Simulation summary

According to DFT-r2SCAN, Mn on Ti's site in TiTaN2 [I41/amd] (an ordered alloy) has a net Bader charge of manganese of 1.33 e, a local magnetic moment on Mn of 4.00 μ_B, a V_rel of 1.8 Å^3 and a d_min(Mn-N) of 2.17 Å.

At the DFT-r2SCAN level, the 15 O atoms (those within 4 Å of the defect) at an O vacancy holding one H (charge +1; as H on metal; the missing O was bonded to 3 In and 1 Ga; nearest metals Ga at 2.0 Å, In at 2.1 Å, In at 2.2 Å, In at 2.4 Å and In at 3.6 Å) in amorphous indium gallium oxide with an atomic In:Ga ratio of 3:1 (remark: not checked against measurements; a learned potential made the glass; without the cell's charged background, about 0.2 eV higher per unit of positive charge) shows a mean O 1s ΔBE (initial state, same atoms, defective minus defect-free) of 0.18 eV.

According to HISS + transition-state theory with a kT/h prefactor, a N3≡Ga• dangling bond near the SiO2/GaN polar-face interfaces (0.7 Å into the GaN from interface 1, the Ga face, (0001), of GaN against SiO2, total charge 0, reaction: among the atoms of Ga-H + NH3, a step that breaks Ga-H and N-H and forms Ga-N and H-H) (remark: one path at one site in one model; a more direct path may be much lower; not checked against measurements) has a log₁₀ of the forward reaction rate (s⁻¹) including zero-point energy at 125 °C of -7.2, a log₁₀ of the forward reaction rate (s⁻¹) including zero-point energy at 400 °C of 1.3, a log10(k_reverse [s⁻¹]) at 125 °C, incl. ZPE of 8.6 and a log10(k_reverse [s⁻¹]) at 400 °C, incl. ZPE of 10.6.

At the transition-state theory on RPBE with r2SCAN+rVV10's prefactor level, a single Sn adatom on Ru(0001) (remark: the same calculation in r2SCAN+rVV10 missed its lab check on barriers) shows a single-path hopping rate in the most favourable direction at 25 °C of 7e+10 s⁻¹.